Simulation summary

Task: estimate the r²SCAN result for RuYGe3 (I4mm, no. 107).
Answer: D(E) averaged from about 0.2 eV below to about 0.2 eV above EF 0.345 states/eV per atom

Q: What does r2SCAN+rVV10 give for Mn3HgSTe3 (Amm2, no. 38) (remark: not the ground state)?
A: The D(E) averaged from about 0.2 eV below to about 0.2 eV above EF is 0.064 states/eV per atom, the DOS spin polarization near EF is 55.73 % and the largest local spin magnetic moment μ_spin is 4.555 μ_B.